[DFT-r2SCAN] Ca3 Ga2 Pd5 (P4/mbm): computed band-gap energy = 0.00 eV
[r2SCAN+rVV10] Br9 K2 Nb3 (C2/m): E_above_hull = 0.0 meV/atom, E_coh per atom = 3.88 eV per atom, calculated density = 4.42 g/cm³
[r2SCAN+rVV10] Cl4 Cs2 Cu1 I2 (I4/mmm): Cu local moment = 0.52 μ_B, Cl local moment = 0.10 μ_B
[DFT-r2SCAN] Ir1 Ru3 Zr4 (Pmmm): computed band gap with SOC = 0.00 eV
[r2SCAN shifted to the HSE06 gap] Ba1 Li3 N3 Tc1 (R-3): n_o(589 nm) = 3.01, c-axis refractive index at 589 nm = 3.05
[DFT-r2SCAN] Mo1 Ta4 Ti1 (C2/m): absorption cross section per unit volume of a small sphere in water from 400 to 700 nm = 14 μm²/μm³, absorption cross section per unit volume of a small sphere in water from 700 to 1350 nm = 4.7 μm²/μm³
[r2SCAN+rVV10] As1 Ba1 Bi1 Cu1 (P4/nmm): color coordinate L* = 69, a* (CIELAB colour) = 16, CIE 1976 b* coordinate = 8, chroma in the CIE L*a*b* colour space = 19
[r2SCAN shifted to the HSE06 gap] SrCaGe4 (F-43m) (remark: The value of refractive_index_at_long_wavelengths lies beyond what a crystal can have, so it's doubtful): α_dir(589 nm) = 95 per μm, ideal solar cell efficiency η (thickness L = 0.5 μm, direct absorption) = 3.8 %
[r2SCAN+U] Ca1 O8 P2 U1 (Pnma): average Bader volume per Ca atom = 11.4 Å³, average Bader volume per U atom = 16.1 Å³, average Bader volume per P atom = 2.7 Å³, average Bader volume per O atom = 14.6 Å³
[DFT-r2SCAN] Ca2 N4 Pu1 Ti1 (P2/m): average Bader volume per Ca atom = 11.7 Å³, average Bader volume per Pu atom = 15.8 Å³, average Bader volume per Ti atom = 8.4 Å³, average Bader volume per N atom = 14.5 Å³
[DFT-r2SCAN] C5 Ta6 (P3112): plasma frequency = 2.72 eV, RMS Fermi velocity = 3.62 ×10⁵ m/s, resistivity–mean free path product (ρλ) = 26.5 ×10⁻¹⁶ Ω m², smallest principal plasma frequency = 2.19 eV, largest principal value of ω_p = 2.95 eV, ρ_0λ along the best axis = 21.6 ×10⁻¹⁶ Ω m²
[r2SCAN+U+rVV10] Ga1 I4 Ti1 (C2/m): largest magnetic moment from the spin density integrated over an atomic sphere = 1.05 μ_B